Calculated properties

IrSi2 (Fm-3m, No. 225) / r2SCAN / energy difference (rutile type minus reference structure) 266 meV/atom